Calculated properties

HISS predicts that Mg2Pd2Ga in Immm has a calculated band gap of 0.00 eV. As measured, Ga2O3 (C2/m) has a band gap of 4.9 eV (direct). hybrid DFT (HSE06) predicts that β-Ga2O3 in C2/m has a calculated band gap of 4.17 eV. hybrid DFT (HSE06) gives Sn3Ge4C in P3m1 (at a pressure of 3 GPa) a calculated band gap of 0.00 eV. WC gives scheelite LuNbO4 in I41/a a calculated band gap of 3.78 eV. When unstrained NbSe2 (P63/mmc) is measured, the band gap is 0 eV (a metal, no gap). PBEsol+DMFT predicts that 2H-NbSe2 in P6_3/mmc (biaxial ε_∥ = +4.5%, (0001) plane) has a calculated band gap of 0.00 eV. revM06 gives BeCdZn2S4 in R3m a calculated band gap of 4.40 eV. SCAN+rVV10 gives Cs2SnZn2Te4 in C2/m a calculated band gap of 0.56 eV. r2SCAN-L predicts that HfRhPdSn in F-43m (lattice parameters set to HfRhNiSn values) has a calculated band gap of 0.00 eV. DD-RSH-CAM gives AlB3N4 in P-43m (under uniaxial strain of -0.5% in the [110] direction) a calculated band gap of 5.78 eV. rSCAN gives BaCu in R-3m a calculated band gap of 0.00 eV. HSEsol gives NbNiPt in C2/c (biaxial ε_∥ = +3%, (001) plane) a calculated band gap of 0.00 eV. hybrid DFT (HSE06) predicts that MoW in Amm2 has a calculated band gap of 0.00 eV. DD-RSH-CAM gives InB3N4 in Cm a calculated band gap of 2.12 eV. DFT (r2SCAN) predicts that GaAl2BN4 in I-4 (-2% biaxial strain in the (001) plane) has a calculated band gap of 3.81 eV. r2SCAN+SOC predicts that Y2Zr2Ag in I4/mmm has a calculated band gap of 0.00 eV. MN15 predicts that GeSi3 in P-4m2 (+1.5% shear strain between [100] and [001]) has a calculated band gap of 1.98 eV. mBJ predicts that NaAg3HfS4 in P-43m has a calculated band gap of 2.72 eV. HISS predicts that VPd3 in Pm-3m (remark: not the ground state) has a calculated band gap of 0.00 eV. hybrid DFT (HSE06) gives Ca2STe in R-3m a calculated band gap of 2.19 eV. PBEsol+DMFT gives NbTiMn4 in F-43m (lattice parameters set to HfTiMn4 values) a calculated band gap of 0.00 eV. mBEEF predicts that MgLaPt2Al2 in P-3m1 has a calculated band gap of 0.00 eV. DFT (PBEsol) predicts that Na3Ag3As2 in R-3m has a calculated band gap of 0.16 eV. r2SCAN+D4 gives Ca2AgInTe4 in I-42m a calculated band gap of 1.63 eV. r2SCAN0 predicts that WVTe4 in P-6m2 has a calculated band gap of 1.05 eV. hybrid DFT (HSE06) gives VMoGe4 in C2/m a calculated band gap of 0.00 eV. r2SCAN+D4 gives BaSrCa2N8 in P2 a calculated band gap of 0.00 eV. hybrid DFT (HSE06) gives Ga2InN2As in P3m1 a calculated band gap of 0.00 eV. Measurements on unstrained LuVO4 (I41/amd) find a band gap of 3.8 eV (single crystal). DD-RSH-CAM+SOC gives scheelite-type LuVO4 ([100]–[001] shear strain: +4.5%) a calculated band gap of 5.52 eV. MS0 predicts that SrMn2Sb2 in P-3m1 (remark: not the ground state; doubtful: it relaxed to a cell whose proportions differ from the given one's by over 8%) has a calculated band gap of 0.00 eV. DD-RSH-CAM gives Ga2Al3P5 in Cm a calculated band gap of 2.28 eV. DFT (r2SCAN) gives Zr4IrGa in I422 a calculated band gap of 0.00 eV. hybrid DFT (HSE06) predicts that Sc4CuRuAg4 in Cmmm has a calculated band gap of 0.00 eV.